First-principles data

According to optB88-vdW, VRu3 in Pm-3m has a calculated energy gap of 0.00 eV.
According to HSE06 hybrid DFT, tetragonal Sr2HfNiO6 in No. 123 ((110) biaxial strain, ε = -1.5%) has a total magnetic moment per atom of 0.00 μ_B/atom.
At the PET-MAD-S 1.6 (machine-learned potential) level, trigonal Ca3Au2Zn2Sb4 in No. 164 ((0001) biaxial strain, ε = -2.4%) shows a cell volume per atom of 25.1 A^3/atom.
According to DFT (PBEsol), orthorhombic Ag3AlF8 in No. 21 has a density of states N(E) averaged over approximately EF ± 0.4 eV of 0.512 states/eV per atom.
According to DFT (PBEsol), monoclinic Ca5N2SeS in No. 8 has a cell volume per atom of 20.8 A^3/atom.
At the WC level, triclinic Sr4PSbICl in No. 2 (atomic ordering with P-1 symmetry) (remark: doubtful: it includes the strain energy of another functional's geometry) shows an E − E(P2/m ordering) of -3.587 meV/atom.
According to MACE-MPA-0 (machine-learned potential), orthorhombic HfNb2P in No. 63 has an E_form of -0.75 eV/atom.
According to HSE06 hybrid DFT, Mg2Zn3Se3Te2 in Cm has a calculated energy gap of 2.35 eV.